Simulation summary

At the hybrid DFT (HSE06) level, a (10$\bar{1}$0) surface slab of In$_{2}$Sc$_{3}$Mg (thickness ≈ 9 Å, indexed as {211} in the underlying cubic cell, Ga substituted for the outermost In) shows a work function of 3.60 eV.
At the HSE12s level, a (100)-oriented Al$_{3}$Pt surface (Pnma) (t$_{film}$ = 10.2 Å) shows a work function of 4.36 eV.